DFT results

Compound & Space group & Case & Functional & Remark & Result \\
\hline
ordered SrHf0.5Ti0.5O3 & Pmm2 & -1.5% (001) biaxial strain & MACE-MPA-0 (machine-learned potential) & - & volume per atom 13.2 Å3/atom \\
TaSiC2 & P63mc & +1.2% biaxial strain in the (0001) plane & SevenNet-0 (machine-learned potential) & doubtful: it relaxed to a cell whose proportions differ from the given one's by over 8% & strain energy 1.922 meV per atom; mean in-plane stress σ_∥ (positive = tensile) 2.300 GPa \\